Simulation summary

Q: What does HSE06 give for Rb₂K₄Mg₃Si₃Te₆Se₆ (P-42₁m, #113)?
A: The calculated energy band gap is 2.24 eV.

Q: What does HSE06 with spin-orbit coupling give for Li7BiS2 (C2/m)?
A: The calculated energy band gap is 1.71 eV.

Task: estimate the r2SCAN result for SrCaZr10Bi2N5 (P-4m2).
Answer: calculated energy band gap 0.00 eV

Q: What does r2SCAN give for ZrAs2 (P-3m1)?
A: The calculated energy band gap is 0.00 eV.

Q: What does HSE06 give for MgV₂Si₂₁O₄₈ (C2, #5)?
A: The calculated energy band gap is 3.94 eV.

Q: What does HSE06 give for Rb₁₅Ag₈Tb₈CuCl₄₈ (R3m, #160) (remark: 4f levels left out)?
A: The calculated energy band gap is 4.68 eV.

Q: What does HSE06 give for Ba3Ge2Se2 (Amm2)?
A: The calculated energy band gap is 1.62 eV.

Q: What does r2SCAN give for Ba24Zr3RuO31S (P4mm)?
A: The calculated energy band gap is 1.32 eV.